Formula & Symmetry & Functional & Remark & Result \\
\hline
Fe3Cr2O6 & P-1 & r2SCAN+U & - & largest local moment 3.38 μ_B; magnetic polarization J 0.00 T; ferromagnetic stabilization energy relative to the lowest competing magnetic order -16 meV per magnetic atom \\
Tl$_{5}$Gd$_{3}$O$_{12}$ & R$\bar{3}$ & r2SCAN meta-GGA & the magnetic order is undecided & largest local moment 6.85 μ_B; magnetic polarization J 0.00 T; ferromagnetic stabilization energy relative to the lowest competing magnetic order -2 meV per magnetic atom \\
CuSiO$_{3}$ & P2$_{1}$/m & r2SCAN+U & - & largest local moment 0.72 μ_B; magnetic polarization J 0.00 T; ferromagnetic stabilization energy relative to the lowest competing magnetic order -2.8 meV per magnetic atom \\
HfMn3Co3Ni & R-3m & OFR2 & - & largest local moment 3.31 μ_B; magnetic polarization J 1.63 T; Fermi-level spin polarization magnitude 62 %; ferromagnetic stabilization energy relative to the lowest competing magnetic order 92 meV per magnetic atom \\